Compound; Symmetry; Method; Calculated Eg (direct) [eV]
La2Si2O7; C2/m, No. 12; HSE06; 6.30